Calculated properties

formula	space group	theory	result
monoclinic LaY4Ta2O12	Cm, monoclinic	SevenNet-l3i5 (machine-learned potential)	formation energy from the elements -3.31 eV atom⁻¹
rhombohedral Li3NbS3Te	R3m, rhombohedral	r²SCAN	lowest optical phonon frequency at Γ (imaginary shown as negative) 60.61 1/cm; average ε∞ 3.366; directionally averaged long-wavelength refractive index 1.835; linear birefringence (e-ray index minus o-ray index) 0.101